Calculated properties

SrNd2O4 (Pnma) was studied in r2SCAN, where its E_f equals -3.43 eV/atom. Within HSEsol, triclinic Al16 Bi8 Se31 Te1 (P1) is found to have an average volume per atom of 26.9 Å³/atom. Y6In2O (P-3m1) was studied in r2SCAN, where its magnetic moment equals 0.38 μB/atom. monoclinic Ba12 O48 Pt1 Sr4 Ti15 (Cm) was studied in r2SCANh, where its calculated fundamental gap including spin–orbit effects equals 3.12 eV, its volumetric mass density equals 6.06 g/cm3 and its E_compound − E_competing phases equals 9 meV/atom. ErTaO4 (C2/c) was studied in r2SCAN (remark: 4f levels left out), where its calculated band gap equals 4.63 eV. Within HSEsol, TaGe38Sb7I8 (R3) is found to have a magnetic moment of 0.00 μB/atom. The (013) surface of Pt2Mo-type MoNi2 (Immm) (no spin) was studied in r2SCAN, where its γ_surf equals 2.75 J/m2. Within derived from HSE06, and from the study of doping limits (r2SCAN, against HSE06's band edges), orthorhombic Cd1 In1 N1 O1 (Pca2_1) is found to have a separation of the n-type and p-type Fermi-level pinning energies of 0.21 eV.